| compound | method | remark | result |
|---|---|---|---|
| metathesis reaction WHBr₄ + BH₃ → WH₂Br₃ + BH₂Br in the gas phase | PBE0-D3(BJ)//ωB97X-D3(BJ) (ωB97X-V for some structures) | not checked against measurements; a far lower saddle may exist; strong spin-orbit coupling is left out | H(TS) − H(separated reactants) at 298 K, doublet path, step 2 of 2 -48.8 kJ/mol |
| gas-phase protolysis MoCp2Cl2 + N2H4 → Mo(NH2NH)CpCl2 + CpH | PBE0-D3(BJ)//ωB97X-D3(BJ) | the same calculation in ωB97M-V missed its lab check on activation energies; a far lower saddle may exist | H(TS) − H(separated reactants) at 298 K for triplet step 2 of 2 54.3 kJ/mol |